Calculated properties

formula  case  theory  remark  initial-state O 1s binding energy relative to the average for oxygen in the defect-free film [eV]  change in the atom's initial-state O 1s binding energy on introducing the defect [eV]
amorphous In-Ga-Zn-O (In:Ga:Zn = 1:2:1)  O atom (bonded to 1 In, 1 Ga and 1 Zn; 3.72 Å from the defect) at an O vacancy holding one H (charge +1; as H on metal; the missing O was bonded to 1 In and 2 Ga; nearest metals Ga at 1.6 Å, Ga at 2.8 Å, In at 2.8 Å, In at 2.9 Å and Zn at 3.2 Å)  r2SCAN meta-GGA  not checked against measurements; a learned potential made the glass; without the cell's charged background, about 0.2 eV higher per unit of positive charge; with the core hole its sign may differ  -0.20  -0.01